DFT results

Task: estimate the LDA result for the Al₄PAs₃(010) surface [Cm, no. 8] (7.9 Å slab).
Answer: E_vac − E_CBM 4.0 eV

Q: What does HSE06@PBE give for a (11-20) thin film of Cd₂PCl (~9 Å thick, indexed on the ordered crystal's axes, outermost P replaced by As)?
A: The E_vac − E_CBM is 4.0 eV.